Calculations on Mg8Au3Sn2 (space group Cmmm) with r2SCAN meta-GGA yield a bandwidth of hyperbolic dispersion of 0.00 eV and a mean ε2 over 800–2500 nm (interband only, no Drude term) of 37.